| formula | symmetry | system | theory | remark | a_iso(¹⁷O) [MHz] | electron–nuclear dipolar coupling constant T for ¹⁷O (A∥ = A_iso + 2T) [MHz] | eQV_zz/h at the ¹⁷O nucleus [MHz] | net unpaired spin inside the atomic Voronoi polyhedron [electrons] |
|---|---|---|---|---|---|---|---|---|
| α-quartz SiO2 | No. 154 | silicon-site iridium, charge -3, spin 1, about C1 symmetry, nucleus: O with 1 Si at 1.56 Å and 1 Ir at 2.18 Å, 2.18 Å from the atom with the most spin | PBEsol on HSE06 geometries | the ground state is unsure | -57.6 | -9.90 | -4.03 | 0.175 |
| monoclinic HfO2 | - | hafnium-site nickel, charge +2, spin 1, about C1 symmetry, nucleus: O with 1 Ni at 1.94 Å and 2 Hf at 2.33 to 2.48 Å, with the most spin | DD-PBE0 on HSE06 geometries | a lower, rearranged state exists | -30.2 | -63.5 | -12.5 | 0.929 |